Within DFT-PBEsol, RbSc5Te7Se (Cm) is found to have an E_f of -1.31 eV/atom.

Within DFT (LDA), hexagonal U2Ni3Al (P6_3/mmc) (remark: doubtful: it includes the strain energy of another functional's geometry) is found to have an E_f of -0.27 eV/atom.

AgBC4P4 (P-43m) was studied in PBEsol+D3(BJ) (remark: doubtful: it includes the strain energy of another functional's geometry), where its E_f equals 1.26 eV/atom.

orthorhombic CrNiMo2B2 (Pnc2) was studied in DFT-PBEsol, where its E_f equals -0.28 eV/atom.

LiCdTi2Al2Ga2 (Fmm2) was studied in r²SCAN+SOC (remark: doubtful: it includes the strain energy of another functional's geometry), where its E_f equals -0.31 eV/atom.

Within DFT (LDA), monoclinic AuCu4Ag2In2 (C2/m) (remark: doubtful: it includes the strain energy of another functional's geometry) is found to have an E_f of 0.01 eV/atom.

triclinic Ti13Ni2 (P-1) was studied in DFT-HSE06 (remark: doubtful: it includes the strain energy of another functional's geometry), where its E_f equals -0.07 eV/atom.

monoclinic SnSeO5 (C2/c) was studied in PBEsol+D3(BJ) (remark: doubtful: it includes the strain energy of another functional's geometry), where its E_f equals -1.03 eV/atom.

monoclinic Sn4Se3S2 (Cm) was studied in PBEsol+D3(BJ) (remark: doubtful: it includes the strain energy of another functional's geometry), where its E_f equals -0.45 eV/atom.

Within optB86b-vdW, orthorhombic FeRu2Sn3 (Imma) (remark: doubtful: it includes the strain energy of another functional's geometry) is found to have an E_f of -0.07 eV/atom.

monoclinic Sn3Ge3SeS3Te2 (Cm) was studied in DFT-r2SCAN (remark: doubtful: it includes the strain energy of another functional's geometry), where its E_f equals -0.20 eV/atom.

Within optB88-vdW, monoclinic Sr3Au2Pb4 (C2/m) (remark: doubtful: this method may have relaxed the cell to another structure than the given one) is found to have an E_f of -0.51 eV/atom.

Within r²SCAN+D3(BJ), Bi3SbS6 (Cmc21) (remark: doubtful: it includes the strain energy of another functional's geometry) is found to have an E_f of -0.37 eV/atom.

hexagonal Ba2Al (P-62m) was studied in r²SCAN+SOC, where its E_f equals -0.09 eV/atom.

Li6Be3SiGe2 (Imm2) was studied in SevenNet-l3i5 (machine-learned potential), where its E_f equals -0.22 eV/atom.

Within DFT (LDA), trigonal Ti8In2C3N3 (P-3m1) (remark: doubtful: it includes the strain energy of another functional's geometry) is found to have an E_f of -1.35 eV/atom.

cubic Ti3Zn2O (P4_132) was studied in vdW-DF2 (remark: doubtful: it includes the strain energy of another functional's geometry), where its E_f equals -1.02 eV/atom.

Within DFT-r2SCAN, Cd6Te5Se (I222) (remark: doubtful: it includes the strain energy of another functional's geometry) is found to have an E_f of -0.48 eV/atom.

tetragonal Mg3SnSe4 (I-42m) was studied in r²SCAN+D3(BJ), where its E_f equals -1.08 eV/atom.

tetragonal InAlSe2 (I4/mcm) was studied in DFT-PBEsol, where its E_f equals -0.67 eV/atom.

tetragonal PdTl2 (I4/mcm) was studied in SG4 (remark: doubtful: it includes the strain energy of another functional's geometry), where its E_f equals -0.16 eV/atom.

hexagonal Ti4AuGaC2 (P-6m2) was studied in OFR2 (remark: doubtful: it includes the strain energy of another functional's geometry), where its E_f equals -0.80 eV/atom.

orthorhombic GeSiO4 (Pmmm) was studied in RPA@r²SCAN, where its E_f equals -2.38 eV/atom.

trigonal In3GaP2Sb2 (P3m1) was studied in BLYP (remark: doubtful: it includes the strain energy of another functional's geometry), where its E_f equals -0.16 eV/atom.

Within PBEsol+D3(BJ), imiterite (Ag2HgS2) (remark: doubtful: it includes the strain energy of another functional's geometry) is found to have an E_f of -0.15 eV/atom.

Within PET-MAD-S 1.6 (machine-learned potential), trigonal HfZrNbS6 (P312) (remark: doubtful: it includes the strain energy of another functional's geometry) is found to have an E_f of -1.59 eV/atom.

Within MS1, orthorhombic calcium zirconate (Pnma) (remark: doubtful: it includes the strain energy of another functional's geometry) is found to have an E_f of -3.46 eV/atom. Experiment gives it a formation enthalpy of -1766.9 kJ/mol (298 K).

monoclinic Pt4SeS7 (Pm) was studied in PET-OMAD-S (machine-learned potential) (remark: doubtful: it includes the strain energy of another functional's geometry), where its E_f equals -0.42 eV/atom.

tetragonal NbPd8 (I4/mmm) was studied in DFT-PBEsol, where its E_f equals -0.31 eV/atom.

orthorhombic CdZn2HgSTe3 (Amm2) was studied in DFT-r2SCAN, where its E_f equals -0.50 eV/atom.

Within optPBE-vdW, 413 MAX phase Ti4AlN3 is found to have an E_f of -1.58 eV/atom.

Within DFT-r2SCAN, alpha-VIr is found to have an E_f of -0.60 eV/atom.